[transition-state theory on rev-vdW-DF2//r2SCAN+rVV10 (no better than guessing on published processes)] bare TiN(100) against amorphous HfO2 terminated by 6.7 OH per nm², initial uptake of (cyclopentadienyl)tris(dimethylamido)zirconium with no inhibitor, p_precursor = 10 Pa (remark: this method missed its lab check on sticking probabilities; first steps on ideal surfaces, not a film's selectivity; one patch of a glass that a learned potential made; this approach missed its lab check on selectivity; uptake on HfO2 may be too high; uptake on TiN(100) may be too high): log10 of the uptake rate on TiN(100) over that on HfO2 (150 °C) = 0.0, log10 of the uptake rate on TiN(100) over that on HfO2 (250 °C) = -1.2